Calculated properties

Within r²SCAN, TaNiPt in C2/m is found to have a unit-cell parameter a of 4.695 Å, a b lattice parameter of 8.242 Å, a unit-cell edge length c of 9.155 Å, a calculated density of 16.30 g/cm³, a mean nearest-neighbor separation of 2.584 Å and a β (conventional cell) of 90.25 °. Ag2HgPbSe4 in Pmn21 was studied in GGA-PBEsol, where its cell volume per atom equals 28 Å³/atom.